Computed values

At the HSE06 hybrid DFT level, S on a lattice site in diamond (carbon) (charge +1, spin 1/2, about C3v symmetry, nucleus: C with 4 C at 1.53 to 1.55 Å, 3.9 Å from the atom with the most spin, mean of 6 alike) shows an isotropic HFCC for ¹³C of 7.24 MHz, a ¹³C anisotropic hyperfine parameter b (A∥ = a + 2b) of 0.54 MHz, a net spin within the atom's Voronoi cell of 0.005 electrons, a N_s↑ − N_s↓ in the atom's PAW sphere of 0.001 electrons and an atomic p spin population ρ_p (PAW sphere) of 0.002 electrons. According to PBEsol on HSE06 geometries, Rh replacing Si in 4H-carborundum (4H polytype, charge -1, spin 1, on the hexagonal site of Si, about Cs symmetry, nucleus: C with 4 Si at 1.88 to 1.90 Å, 4.76 Å from the atom with the most spin) (remark: the ground state is unsure) has an isotropic HFCC for ¹³C of 9.68 MHz, a ¹³C anisotropic hyperfine parameter b (A∥ = a + 2b) of 1.11 MHz and a net spin within the atom's Voronoi cell of 0.024 electrons.